Formula  Space group  System  Method  Remark  Result
hafnium zirconate (HfZrO4)  #7  Sr replacing Hf complexed with Sr replacing Hf, polar orthorhombic phase, Hf and Zr in alternate (001) planes, charge -1, spin 1/2, about C1 symmetry, nucleus: Sr with 8 O at 2.22 to 2.70 Å, part of the defect, 2.28 Å from the atom with the most spin  HSE06  this charge is never the stable one  ∫(ρ↑ − ρ↓) dV over the atom's Voronoi cell 0.025 electrons; s-projected spin magnetization within the atom's PAW sphere 0.009 electrons; atomic p spin population ρp (PAW sphere) 0.015 electrons; atomic d spin population ρd (PAW sphere) 0.017 electrons; f-orbital spin population in the atom's PAW sphere 0.003 electrons
hexagonal lanthanum sesquioxide  -  Si replacing La complexed with Y replacing La, charge 0, spin 1/2, about Cs symmetry, nucleus: La with 7 O at 2.39 to 2.88 Å, 3.69 Å from the atom with the most spin, mean of 2 alike  r2SCAN on HSE06 geometries  this charge is never the stable one  ∫(ρ↑ − ρ↓) dV over the atom's Voronoi cell 0.118 electrons
ferroelectric orthorhombic hafnium(IV) oxide  -  F replacing O complexed with N replacing O, charge +1, spin 1/2, on the O site with 3 Hf at a mean 2.10 Å and the O site with 3 Hf at a mean 2.10 Å, about C1 symmetry, nucleus: Hf with 5 O at 2.03 to 2.20 Å, 1 N at 2.16 Å and 1 F at 2.34 Å, 2.16 Å from the atom with the most spin  DD-PBE0 on HSE06 geometries  the electron may be partly the host's own  ∫(ρ↑ − ρ↓) dV over the atom's Voronoi cell -0.007 electrons
tetragonal rutile tin(IV) oxide  -  Au replacing Sn, charge 0, spin 1/2, about C2h symmetry, nucleus: Sn with 6 O at 2.05 to 2.07 Å, 5.73 Å from the atom with the most spin, mean of 4 alike  HSE06  -  ∫(ρ↑ − ρ↓) dV over the atom's Voronoi cell 0.000 electrons
germanium (Ge)  -  Cr interstitial defect, at the measured lattice, charge +1, spin 5/2, about Td symmetry, nucleus: Ge with 4 Ge at 2.45 Å, 6.19 Å from the atom with the most spin, mean of 12 alike  PBEsol on HSE06 geometries  -  ∫(ρ↑ − ρ↓) dV over the atom's Voronoi cell 0.005 electrons
4H-carborundum  -  O replacing C complexed with Sc replacing Si, 4H polytype, charge 0, spin 1/2, on the hexagonal site of C and the quasi-cubic site of Si, about C1 symmetry, nucleus: Si with 4 C at 1.87 to 1.89 Å, 2.93 Å from the atom with the most spin  DD-PBE0 on HSE06 geometries  -  ∫(ρ↑ − ρ↓) dV over the atom's Voronoi cell 0.028 electrons
alpha-quartz silicon(IV) oxide  -  S replacing O complexed with a missing O atom, charge +1, spin 1/2, about C1 symmetry, nucleus: S with 2 Si at 2.10 Å, part of the defect, 2.1 Å from the atom with the most spin  DD-PBE0 on HSE06 geometries  this charge is never the stable one  ∫(ρ↑ − ρ↓) dV over the atom's Voronoi cell 0.102 electrons
beta-trisilicon tetranitride  -  Si-on-N antisite complexed with Ti replacing Si, charge +3, spin 1, on the N site with 3 Si at a mean 1.74 Å, about Cs symmetry, nucleus: Si with 3 N at 1.70 to 1.75 Å, 2.71 Å from the atom with the most spin, mean of 2 alike  r2SCAN on HSE06 geometries  -  ∫(ρ↑ − ρ↓) dV over the atom's Voronoi cell 0.059 electrons
magnesium monoxide (MgO)  -  Cu replacing Mg, charge +1, spin 1, about Oh symmetry, nucleus: Mg with 6 O at 2.08 to 2.11 Å, 2.98 Å from the atom with the most spin, mean of 12 alike  PBEsol on HSE06 geometries  -  ∫(ρ↑ − ρ↓) dV over the atom's Voronoi cell -0.002 electrons
zincblende SiGe  #216  Ga replacing Si complexed with Ga replacing Si, an ordered alloy, charge -1, spin 1/2, about C2v symmetry, nucleus: Si with 4 Ge at 2.37 to 2.41 Å, 2.37 Å from the atom with the most spin, mean of 2 alike  DD-PBE0 on HSE06 geometries  the cell is far too small for this state  ∫(ρ↑ − ρ↓) dV over the atom's Voronoi cell 0.007 electrons
elemental silicon (Si)  -  Se substitutional complexed with a Ni interstitial defect, charge +1, spin 1/2, about Cs symmetry, nucleus: Si with 4 Si at 2.35 to 2.36 Å, 5.8 Å from the atom with the most spin, mean of 2 alike  PBEsol on HSE06 geometries  probably depends on the cell's size  ∫(ρ↑ − ρ↓) dV over the atom's Voronoi cell 0.007 electrons
gallium monophosphide (GaP)  -  N replacing P complexed with a H interstitial defect, charge 0, spin 1/2, about C3v symmetry, nucleus: Ga with 1 H at 2.12 Å and 3 P at 2.33 Å, with the most spin  DD-PBE0 on HSE06 geometries  -  ∫(ρ↑ − ρ↓) dV over the atom's Voronoi cell 0.296 electrons